optB86b-vdW predicts that CoLaSi (P4/nmm) has an electronic density of states near the Fermi level (within about 0.2 eV) of 0.522 states/eV per atom, a spin polarisation of the electronic states near the Fermi level of 35.52 % and a maximum spin magnetic moment on a single atom of 0.346 μ_B.

AM05 gives Cu₅Pd (C2/m) an electronic density of states near the Fermi level (within about 0.2 eV) of 0.306 states/eV per atom.

PBE predicts that a (010) slab of NbTi₅ (Cm) (4.3 Å thick layer) has an electronic density of states near the Fermi level (within about 0.2 eV) of 1.843 states/eV per atom.

PBE predicts that a (100) slab of NiAuLi₂O₄ (I-4m2) (10.8 Å thick layer) has an electronic density of states near the Fermi level (within about 0.2 eV) of 0.344 states/eV per atom.

BLYP gives a (10-11) slab of Bi-I (11.3 Å thick layer) (remark: doubtful) an electronic density of states near the Fermi level (within about 0.2 eV) of 0.183 states/eV per atom.

PBEsol predicts that a (110) slab of InTe (Fm-3m) (4.4 Å thick layer) (remark: doubtful) has an electronic density of states near the Fermi level (within about 0.2 eV) of 0.444 states/eV per atom.

PBE predicts that NbMn (Cmmm) has an electronic density of states near the Fermi level (within about 0.2 eV) of 1.098 states/eV per atom, an average Fermi velocity of 3.895 10⁵ m/s, a spin polarisation of the electronic states near the Fermi level of 36.24 % and a maximum spin magnetic moment on a single atom of 0.736 μ_B.

PBE predicts that a (11-20) slab of ZnCd (P-6m2) (10.2 Å thick layer) has an electronic density of states near the Fermi level (within about 0.2 eV) of 0.325 states/eV per atom.

PBE gives a (11-20) slab of TaP (P-6m2) (13.1 Å thick layer) an electronic density of states near the Fermi level (within about 0.2 eV) of 0.408 states/eV per atom.

LDA gives WNbTe₄ (Cm) an electronic density of states near the Fermi level (within about 0.2 eV) of 0.530 states/eV per atom.

PBE predicts that a (11-20) slab of TaS (P-6m2) (6.5 Å thick layer) has an electronic density of states near the Fermi level (within about 0.2 eV) of 0.717 states/eV per atom.

PBE gives a (100) slab of SnSi₂ (I4/mmm) (6.7 Å thick layer) (remark: doubtful) an electronic density of states near the Fermi level (within about 0.2 eV) of 0.490 states/eV per atom.

PW91 predicts that a (100) slab of NbTa₂Ti₃C₆ (C2/m) (14.0 Å thick layer) has an electronic density of states near the Fermi level (within about 0.2 eV) of 0.366 states/eV per atom.

BLYP predicts that the (010) surface of FePdNi (Imm2) (3.5 Å film) has an electronic density of states near the Fermi level (within about 0.2 eV) of 1.241 states/eV per atom, a spin polarisation of the electronic states near the Fermi level of -76.32 % and a maximum spin magnetic moment on a single atom of 3.134 μ_B.

PBE predicts that a (111)-oriented film of CoSi₂ (t ≈ 12 Å, outermost Si atoms replaced with Ta) has an electronic density of states near the Fermi level (within about 0.2 eV) of 0.341 states/eV per atom.

PBE gives a (010) slab of W₂SiGe₃ (Amm2) (7.0 Å thick layer) an electronic density of states near the Fermi level (within about 0.2 eV) of 0.637 states/eV per atom.

PBE predicts that a (001)-oriented film of AlAs (t ≈ 8 Å, outermost Al atoms replaced with In) has an electronic density of states near the Fermi level (within about 0.2 eV) of 0.428 states/eV per atom.

PBEsol predicts that the (110) surface of Heusler TaRu2Al (Fm-3m) (4.3 Å film) has an electronic density of states near the Fermi level (within about 0.2 eV) of 0.783 states/eV per atom.

r2SCAN gives a (100) slab of SnCuAg (I4/mmm) (4.1 Å thick layer) an electronic density of states near the Fermi level (within about 0.2 eV) of 0.482 states/eV per atom.

PBEsol gives MoW₃ (P2₁/m) an electronic density of states near the Fermi level (within about 0.2 eV) of 0.492 states/eV per atom.

PBE predicts that a (010) slab of NiPdGe₂ (Pmc2₁) (17.8 Å thick layer) has an electronic density of states near the Fermi level (within about 0.2 eV) of 0.396 states/eV per atom.

LDA predicts that a (100) slab of orthorhombic NiGe (8.1 Å thick layer) has an electronic density of states near the Fermi level (within about 0.2 eV) of 0.555 states/eV per atom.

PBEsol predicts that a (110) slab of FeCo (Pm-3m) (9.9 Å thick layer) has an electronic density of states near the Fermi level (within about 0.2 eV) of 0.669 states/eV per atom, a spin polarisation of the electronic states near the Fermi level of -56.41 % and a maximum spin magnetic moment on a single atom of 2.834 μ_B.

PBEsol gives a (110) slab of B1 GdN (5.2 Å thick layer) (remark: doubtful) an electronic density of states near the Fermi level (within about 0.2 eV) of 0.250 states/eV per atom and a spin polarisation of the electronic states near the Fermi level of 83.77 %.

r2SCAN gives the (010) surface of ZrTaN2 (C2/m) (4.6 Å film) an electronic density of states near the Fermi level (within about 0.2 eV) of 0.637 states/eV per atom.

PBE+SOC gives the (001) surface of YP (Fm-3m) (5.6 Å film) an electronic density of states near the Fermi level (within about 0.2 eV) of 0.035 states/eV per atom.

PBEsol predicts that a (100) slab of ZnNiCaP₂ (I-4m2) (3.9 Å thick layer) has an electronic density of states near the Fermi level (within about 0.2 eV) of 0.695 states/eV per atom.

PBE gives a (001) slab of rutile VO₂ (5.6 Å thick layer) an electronic density of states near the Fermi level (within about 0.2 eV) of 0.473 states/eV per atom, a spin polarisation of the electronic states near the Fermi level of 97.18 % and a maximum spin magnetic moment on a single atom of 1.103 μ_B.

WC gives GaIn₂As₂Sb (P3m1) an electronic density of states near the Fermi level (within about 0.2 eV) of 0.063 states/eV per atom.

PBEsol predicts that a (110) slab of Heusler MnCo₂Si (Fm-3m) (5.9 Å thick layer) has an electronic density of states near the Fermi level (within about 0.2 eV) of 0.843 states/eV per atom, a spin polarisation of the electronic states near the Fermi level of 11.56 % and a maximum spin magnetic moment on a single atom of 3.315 μ_B.

PBE gives a (100) slab of Ir₂LaAs₂ (P4/nmm) (8.7 Å thick layer) an electronic density of states near the Fermi level (within about 0.2 eV) of 0.528 states/eV per atom.

LDA gives CuAl₂ (Immm) an electronic density of states near the Fermi level (within about 0.2 eV) of 0.350 states/eV per atom.